Calculated properties

Li on C's site in 4H-SiC (P63mc) (4H polytype, quasi-cubic (k) C site, charge +3, Li relaxed off the site, like an interstitial beside a vacancy) was studied in DFT-r2SCAN, where its d(Li–C) for the nearest C atom among the neighbours of Li and of its original site equals 1.93 angstrom, its longitudinal spring constant between lithium and its nearest carbon atom among the neighbors of its relaxed and initial positions equals 4.9 eV/Å², its length of each of the 2nd through 3rd shortest Li–C contacts, counting neighbors of Li and of its unrelaxed position equals 1.95 angstrom, its Li–C stretching force constant for the 2nd to 3rd nearest C atoms among the neighbors of Li and of its initial site equals 4.3 eV/Å², its distance r(Li–Si) to the 2 nearest Si atoms adjacent to Li or to its site before relaxation equals 2.30 angstrom and its longitudinal force constant between Li and each of the 2 nearest Si atoms neighboring it or its starting site equals 4.7 eV/Å².